{"formula": "ordered In₀.₂₅Ga₀.₅Al₀.₂₅Sb₀.₅As₀.₅", "sg": "Cm", "xc": "r²SCAN", "volume [Å³ per atom]": 27}
{"formula": "EuLaPd₂Sb₂", "sg": "P3̄m1", "xc": "PET-OMat-S (machine-learned potential)", "volume [Å³ per atom]": 26}
{"formula": "Nb6RhPt", "sg": "Pm-3", "xc": "vdW-DF-cx", "density of states within about 0.4 eV of the Fermi level [states/eV per atom]": 1.009, "energy of mixing from Nb3Pt and Nb3Rh in the Pm-3n structure [meV/atom]": -2.017}
{"formula": "Li₂Mg₂TlGaO₆", "sg": "C2", "case": "+1.5% biaxial strain in the (001) plane, other dimensions held", "xc": "r²SCAN", "mean distance to the nearest neighbour [Å]": 2.070, "shortest distance from Li to its first shell of neighbours [Å]": 2.095, "longest distance from Li to its first shell of neighbours [Å]": 2.385}
{"formula": "half-Heusler TiPtGe", "xc": "GLLB-SC", "calculated smallest direct gap [eV]": 2.280}
{"formula": "SnGe₃Si₈", "sg": "P3m1", "xc": "TASK", "calculated band gap [eV]": 0.4}
{"formula": "Sr2TiSnO6", "sg": "I4/m", "xc": "HSE", "volume [Å³ per atom]": 12}
{"formula": "Ti₄ZrN₄", "sg": "I4/m", "case": "-1.5% biaxial strain in the (001) plane", "xc": "GGA-PBEsol", "lowest optical phonon at the zone centre (negative if imaginary) [cm⁻¹]": 193.4}